First-principles data

Crystal; Symmetry; Case; Functional; Remark; Segregation energy per Zn atom from the bulk to the relaxed fracture surface (negative for an embrittler) [eV]; Relative change in relaxed work of separation with respect to the pure crystal [%]
ruthenium metal; P63/mmc; (0001) cleavage with Zn replacing Ru atoms at the fracture plane, 3.95 Zn per nm² or 1 per 4 primitive cells of the plane, neutral cell, cut between atomic planes 2.13 Å apart; r2SCAN; "this method missed its lab check; r2SCAN probably overstates the clean faces' magnetism"; -1.29; -14.2